First-principles data

We ran r2SCAN on a (131)-oriented monoclinic Hf<sub>4</sub>ZrN<sub>6</sub> surface in C2/m and found that its surface energy is 1.42 J/m². We ran r2SCAN on a (102)-oriented orthorhombic ScNbSi surface in Pnma and found that its surface energy is 1.88 J/m². When the (001) surface of Sc4TiN5 in I4/mmm is calculated with r2SCAN, the surface energy is 1.34 J/m². We ran r2SCAN on a (110)-oriented orthorhombic MgV<sub>2</sub>Mo<sub>2</sub>S<sub>8</sub> surface in Imm2 and found that its surface energy is 0.43 J/m².